DFT results

Q: What does EAM (force field) give for C15 ZrCo2 [Fd-3m] (+1% biaxial strain in the (001) plane)?
A: The lowest zone-center optical phonon frequency (negative if imaginary) is 97.88 cm^-1.

Q: What does HSE06 give for trigonal PbMg2Cl6 [P-31m]?
A: The calculated bandgap is 5.3 eV.

Q: What does MACE-MPA-0 (machine-learned potential) give for ZnGa2SnO6 [R3]?
A: The polycrystalline shear modulus in the Voigt-Reuss-Hill approximation is 65.85 GPa, the Young's modulus (Voigt–Reuss–Hill average) is 175.3 GPa, the C11 is 301.5 GPa, the C12 is 151.4 GPa, the C13 is 102.5 GPa and the C33 is 258.1 GPa.

Q: What does r²SCAN give for K2ZrTiO6 [Cm] (+0.8% uniaxial strain along [100])?
A: The calculated bandgap is 2.6 eV.

Task: estimate the r²SCAN result for orthorhombic AuPd3 [Cmmm] (at 1.5 GPa).
Answer: N(E) within ~0.2 eV of EF 1.395 states/eV per atom and average band velocity magnitude at EF 2.790 10⁵ m/s

Task: estimate the rev-vdW-DF2 result for monoclinic PtTe2O8 [C2/m].
Answer: calculated smallest direct gap 1.142 eV

Task: estimate the r²SCAN result for Ta7Fe [I4/mmm].
Answer: mean atomic volume 17 A^3/atom

Q: What does PET-MAD-S 1.6 (machine-learned potential) give for orthorhombic Sr4In2Zn6Sn3Ge5 [Fmm2]?
A: The polycrystalline shear modulus in the Voigt-Reuss-Hill approximation is 14.71 GPa, the Young's modulus (Voigt–Reuss–Hill average) is 40.39 GPa, the νH is 0.373, the polycrystalline longitudinal elastic wave velocity vl is 3.460 km/s, the shear sound speed (polycrystalline) is 1.555 km/s and the ΘD (elastic) is 183.4 K.